Simulation summary

formula  case  functional  remark  change in work function on coating (the step in the vacuum level, with no band bending) [eV]
H/Si(111) (1 ML, on-top sites)  ordered monolayer of the alkyne C12H5F17 (Si-H* + R-C≡CH → Si-CH=CHR*, R = 1H,1H,2H,2H-perfluorodecyl), Γ = 3.13 molecules nm⁻², 2/cell  r2SCAN+rVV10 on rev-vdW-DF2 geometries  this kind of calculation missed its lab check; such changes were mostly too negative  0.94